Computed values

When monoclinic Au3CuSn4(100) surface (C2/m) (16.1 Å slab) is calculated with PBEsol, the density of states within about 0.2 eV of the Fermi level is 0.443 states/eV per atom.
We ran PBE on monoclinic AgIn(100) surface (C2/m) (14.4 Å slab) (remark: doubtful) and found that its density of states within about 0.2 eV of the Fermi level is 0.333 states/eV per atom.
When N substituting for O (site 6 of 6) in MgCdZn4O6 (P3m1) (16.7% N) is calculated with PBEsol, the lattice constant a is 3.248 Å, the lattice constant c is 16.41 Å, the mean distance from the doped site to its 4 nearest neighbours is 2.000 Å and the change in volume per atom is -0.091 %.
When tetragonal AgAl2Co(110) surface (P4/mmm) (6.1 Å slab) is calculated with PBEsol, the mean distance to the nearest neighbour is 2.515 Å, the distance between the film's outermost nuclei is 4.143 Å and the shortest distance between two atoms is 2.373 Å.